Formula & Space group & Functional & Remark & Mean electron effective mass [electron masses] \\
\hline
lead cadmium selenide PbCdSe$_2$ & R$\bar{3}$m & DFT-PBEsol & doubtful: the gap is so narrow that the bands may be inverted & 0.19 \\
Rb4RhO4 & C2/m & DFT-PBEsol & doubtful & 3.82 \\
Cd$_2$SnSiP$_4$ & I$\bar{4}$ & DFT (r2SCAN) & - & 0.14 \\
rubidium lanthanum lead fluoride RbLaPbF$_6$ & P3 & r2SCAN+rVV10 & doubtful & 2.00 \\
YAuOSe & P4/nmm & DFT-PBEsol & - & 0.13 \\
Fr4AuBr3 & Cmmm & DFT-PBEsol & - & 0.53 \\
Cs$_2$KRbAu$_2$P$_2$ & Pm & AK13 & - & 0.47 \\
AlWN3 & P21/m & rev-vdW-DF2 & - & 0.68 \\
sodium tantalum oxide NaTaO$_2$ & P6$_3$/mmc & DFT-PBEsol & - & 2.93 \\
lutetium silver gallium sulfide LuAg$_2$GaS$_4$ & I$\bar{4}$ & HSE12s & - & 0.28 \\
Be$_4$SiC$_3$N$_8$ & C2 & DFT (r2SCAN) & - & 1.22 \\
cadmium mercury zinc sulfide CdHg$_2$ZnS$_4$ & R3m & DFT-PBEsol & doubtful: the gap is so narrow that the bands may be inverted & 0.04 \\
KSrBi & F-43m & DFT-PBEsol & - & 0.14 \\
HgZn$_3$S$_2$Se$_2$ & Pmm2 & DFT-PBEsol & - & 0.08 \\
Al$_7$P$_6$As & R3m & rev-vdW-DF2 & - & 0.33 \\
Hg$_2$SiSe$_3$S & P1 & DFT (r2SCAN) & - & 0.17 \\